At the hybrid DFT (HSE06) level, the neutral Ru$_{P}$ defect in YbRu$_{2}$P$_{2}$ (I4/mmm, #139) (cell size N$_{atoms}$ = 25) shows a near-Fermi-level density of states (DOS, window half-width ≈ 0.4 eV) of 0.454 states/eV per atom.
At the HISS level, the Se$_{O}$ defect in Sc$_{3}$IrO (Cmcm, #63) (on 1 of 6 sublattice sites) shows a near-Fermi-level density of states (DOS, window half-width ≈ 0.4 eV) of 0.448 states/eV per atom.
According to DFT (r2SCAN), the neutral N$_{i}$ defect in Ga$_{2}$Al$_{4}$N$_{5}$P (P3m1, #156) (cell size N$_{atoms}$ = 36) has a near-Fermi-level density of states (DOS, window half-width ≈ 0.4 eV) of 0.076 states/eV per atom.
At the r2SCAN+SOC level, molybdenum diphosphide (Cmc2$_{1}$, #36) shows a near-Fermi-level density of states (DOS, window half-width ≈ 0.4 eV) of 0.161 states/eV per atom.
At the DFT (r2SCAN) level, the Cu$_{Ru}$ defect in CsCl-type ruthenium monosilicide (Pm$\bar{3}$m, #221) (on 1 of 16 sublattice sites) shows a near-Fermi-level density of states (DOS, window half-width ≈ 0.4 eV) of 0.205 states/eV per atom.
According to DFT (r2SCAN), Ba$_{2}$GeBi$_{5}$ (I4mm, #107) has a near-Fermi-level density of states (DOS, window half-width ≈ 0.4 eV) of 0.478 states/eV per atom.
At the SOGGA level, the neutral V$_{Nb}$ defect in Nb$_{3}$Zn (Pm$\bar{3}$n, #223) (cell size N$_{atoms}$ = 32) shows a near-Fermi-level density of states (DOS, window half-width ≈ 0.4 eV) of 1.159 states/eV per atom.
According to r2SCAN+D3(BJ), a neutral S vacancy (site 3 of 4) in NbW2MoS8 (Imm2) (24-atom cell) has a near-Fermi-level density of states (DOS, window half-width ≈ 0.4 eV) of 0.326 states/eV per atom.
At the DFT (r2SCAN) level, MgAg3ZnGa (P21/m) shows a near-Fermi-level density of states (DOS, window half-width ≈ 0.4 eV) of 0.244 states/eV per atom.
At the DFT-LDA level, a neutral Nb vacancy (site 5 of 5) in Nb12Al3Sn (Pmmm) (32-atom cell) shows a near-Fermi-level density of states (DOS, window half-width ≈ 0.4 eV) of 1.110 states/eV per atom.
According to hybrid DFT (HSE06), the neutral V$_{Sr}$ defect in Sr$_{2}$Au$_{7}$Zn (P$\bar{4}$m2, #115) (cell size N$_{atoms}$ = 30) has a near-Fermi-level density of states (DOS, window half-width ≈ 0.4 eV) of 0.313 states/eV per atom.
At the DFT (PBEsol) level, the Cu$_{Co}$ defect (next to 1 Fe, 4 Sb and 3 Sc) in ScFeCo$_{2}$Sb$_{2}$ (Pmn2$_{1}$, #31) (on 1 of 8 sublattice sites) shows a near-Fermi-level density of states (DOS, window half-width ≈ 0.4 eV) of 0.474 states/eV per atom, a DOS spin polarization near E$_{F}$ of 28.50 %, a total spin moment per cell of 14 Bohr magnetons and a largest atomic spin magnetic moment of 2.911 Bohr magnetons.
At the hybrid DFT (HSE06) level, a neutral Ru vacancy in MgRuFeP2 (I-4m2) (25-atom cell) shows a near-Fermi-level density of states (DOS, window half-width ≈ 0.4 eV) of 0.335 states/eV per atom.
According to DFT (PBEsol), the neutral Ar$_{i}$ defect in SrPt$_{5}$ (P6/mmm, #191) (cell size N$_{atoms}$ = 36) has a near-Fermi-level density of states (DOS, window half-width ≈ 0.4 eV) of 0.664 states/eV per atom.
At the DFT (PBEsol) level, Pt$_{6}$CoAl$_{2}$ (Fmmm, #69) shows a near-Fermi-level density of states (DOS, window half-width ≈ 0.4 eV) of 0.729 states/eV per atom, a DOS spin polarization near E$_{F}$ of -34.15 % and a largest atomic spin magnetic moment of 1.403 Bohr magnetons.
At the DFT (r2SCAN) level, Ti$_{4}$Cr$_{2}$C$_{3}$N$_{3}$ (P3m1, #156) shows a near-Fermi-level density of states (DOS, window half-width ≈ 0.4 eV) of 0.267 states/eV per atom, a DOS spin polarization near E$_{F}$ of 11.07 % and a largest atomic spin magnetic moment of 2.591 Bohr magnetons.